We ran r²SCAN ΔSCF on r²SCAN+rVV10 geometries on a surface Zr atom (bonded to 6 O, and to S of the adsorbate; 1.1 Å below the adsorbate-free surface's top heavy atom) beside intact adsorbed MeSH on bare monoclinic ZrO2(-111) (coverage 0.75 per nm²) (remark: its lab check passed, but had no case like this; at best metastable, as a reacted form is lower; less sure for a transition metal in a compound) and found that its binding energy offset of the zirconium 3d5/2 photoemission peak from the substrate's own peak is 0.08 eV, its ΔBE_initial(Zr 3d5/2) vs. substrate peak is 0.11 eV and its screening component of the substrate-referenced zirconium 3d5/2 binding-energy shift is -0.03 eV.